Calculated properties

Formula  Space group  Theory  Calculated onset above band gap [eV]  Onset of direct absorption at 10 per μm [eV]  Direct absorption at 589 nm [per μm]  Efficiency of an ideal solar cell 0.5 μm thick by direct absorption [%]
K₂CaZnP₂  Ibam  r²SCAN+rVV10 shifted to the HSE06 gap  0.39  2.67  0.00  12.1
Rb2LiVS4  Fddd  r²SCAN+rVV10 shifted to the HSE06 gap  0.16  3.19  0.00  8.6